First-principles data

WMo6 (R-3), -1% biaxial strain in the (0001) plane by PBEsol → a 11.61 Å, lattice parameter c 2.745 Å, ρ_calc 11.80 g/cm^3, average nearest-neighbor distance 2.693 Å, shortest Mo nearest-neighbour distance 2.692 Å, maximum first-shell Mo–neighbour separation r_max 2.745 Å
ScAg2 (I4/mmm) by PBEsol → a 3.503 Å, lattice parameter c 8.805 Å, ρ_calc 8.014 g/cm^3, average nearest-neighbor distance 2.878 Å [expt.: a = 3.519, c = 8.992 Å (MoSi2 type)]